Calculated properties

hafnium tantalum titanium oxide HfTa2TiO8 [Pm], at 8 GPa by rSCAN → magnetic moment 0.08 μ_B/atom
B-phase VO2 by AM05 → magnetic moment 0.33 μ_B/atom
strontium calcium ruthenium oxide SrCaRu2O6 [I-42m], -1.5% uniaxial strain along [110] by DFT-PBEsol → magnetic moment 0.32 μ_B/atom
LaMnO3 [Pm-3m] by DFT (LDA) → magnetic moment 0.71 μ_B/atom
platinum nickel silicide PtNiSi3 [Pnma] by DFT-PBE → magnetic moment 0.00 μ_B/atom
iron titanium oxide Fe5TiO8 [R-3m] by DFT-PBE (remark: not the ground state; doubtful) → magnetic moment 1.57 μ_B/atom
TaRuO4 [P21/c] by DFT-PBEsol → magnetic moment 0.10 μ_B/atom
RhCo [P-6m2], -1.2% biaxial strain in the (10-10) plane by vdW-DF → magnetic moment 1.27 μ_B/atom
chromium tantalum niobium nitride CrTaNb2N4 [R-3m] by DFT-PBEsol (remark: doubtful) → magnetic moment 0.27 μ_B/atom
CoGe [R-3m] by rSCAN → magnetic moment 0.27 μ_B/atom
Co3Cu3Cd2N2 [P-4m2], +2.4% biaxial strain in the (001) plane, other dimensions held by DFT-PBE → magnetic moment 0.23 μ_B/atom
Fe5Co2Ni3 [P4/mmm], +3.38% shear strain between [001] and [110] by DFT (LDA) → magnetic moment 1.36 μ_B/atom